Simulation summary

compound & space group & system & method & density of states within about 0.4 eV of the Fermi level [states/eV per atom] & spin polarisation near the Fermi level [%] & net spin moment of the cell [μB] & largest spin moment on one atom [μB] \\
\hline
ordered VCl₁.₅Br₁.₅ & #189 & substitutional Ti on the vanadium site (Ti_{V}), 25% Ti-doped & r2SCAN+D3(BJ) & 0.398 & 98.11 & 6.998 & 2.127 \\